Compound, Symmetry, System, Functional, Remark, Electron affinity [eV]
(11-20) rhombohedral Si2GeSn surface, R3m, "8.2 Å slab, dangling bonds saturated with H", r2SCAN meta-GGA, -, 3.40
GeS, -, "Pb substituting for Ge in a sheet, 1 in 16", DFT (PBE), doubtful, 3.37
(010) monoclinic Sb4S3Te3 surface, C2/m, 8.2 Å slab, DFT-LDA, -, 4.30
(110) diamond-cubic germanium surface, Fd-3m, "10.1 Å slab, dangling bonds saturated with H", DFT (PBE), -, 3.74